Simulation summary

crystal & space group & functional & real part of the dielectric constant at a wavelength of 633 nm & imaginary part of the dielectric constant at a wavelength of 633 nm \\
\hline
Ag4ZnAl3 & I4/mmm & DFT (r2SCAN) & -22 & 17 \\
Mg3InGa2 & P4/mmm & DFT (r2SCAN) & -9.0 & 20 \\
NiZnGe & P4/nmm & DFT (r2SCAN) & -0.58 & 13 \\
titanium monosulfide & P-6m2 & DFT (r2SCAN) & 6.9 & 17 \\
ordered Ba2.5Ca0.5Mg2 & P4/mmm & DFT (r2SCAN) & -2.1 & 11 \\
LaAg4Ga2 & Cmmm & DFT (r2SCAN) & -7.1 & 16 \\
TaV2W3 & P4/mmm & DFT (r2SCAN) & -1.2 & 23 \\
CaZr2H7 & I4mm & DFT (r2SCAN) & 1.7 & 9.2 \\
Ca4ZrTa3N8 & R-3m & DFT (r2SCAN) & 3.6 & 2.4 \\
CeMgZn2 & Fm-3m & DFT (r2SCAN) & -8.8 & 16 \\
BaPd5Sb2 & Immm & DFT (r2SCAN) & -2.1 & 14 \\
YAu6In & Pmm2 & DFT (r2SCAN) & -13 & 18 \\
Rh2CuSi & Fm-3m & DFT (r2SCAN) & -0.15 & 22 \\
CaPd2Ag3 & P6/mmm & DFT (r2SCAN) & -5.4 & 9.0 \\
ScIr2Sn2 & Pmmn & DFT (r2SCAN) & 5.0 & 18 \\
CsCl-type TmAu & - & DFT (r2SCAN) & -6.1 & 5.1 \\
CaY2Rh9 & R-3m & DFT (r2SCAN) & -13 & 29 \\
Y2ScCu6 & P6/mmm & DFT (r2SCAN) & -13 & 8.2 \\
Sc4NSe2S & P2/m & DFT (r2SCAN) & 1.0 & 7.1 \\
TbNi3Ga2 & P6/mmm & DFT (r2SCAN) & -7.7 & 23 \\
Y2Ir3PtAl4 & P-4m2 & DFT (r2SCAN) & 0.19 & 18 \\
Sr2PdAg3Zn4 & P-4m2 & DFT (r2SCAN) & -16 & 9.5 \\
MgIn2Sn & P4/mmm & DFT (r2SCAN) & -35 & 23 \\
Ca2Pd3 & Immm & DFT (r2SCAN) & 2.1 & 12 \\
Sc6CoAl2 & P-62m & DFT (r2SCAN) & -0.23 & 15 \\
ordered Rb0.5Na0.5N2 & I4_1/amd & DFT (r2SCAN) & -0.68 & 0.11 \\
Sc4COS2 & P2/m & DFT (r2SCAN) & 1.8 & 3.4 \\
La3Au3Zn8 & Immm & DFT (r2SCAN) & -7.2 & 21 \\
Ca2Cu3Ga4Al & P-4m2 & DFT (r2SCAN) & -7.3 & 14 \\
LuNi2 Laves phase & Fd-3m & DFT (r2SCAN) & -4.6 & 26 \\
Sc12Cu6Ga & Im-3 & DFT (r2SCAN) & -6.2 & 18 \\
HfSb & P6_3/mmc & DFT (r2SCAN) & 5.3 & 13 \\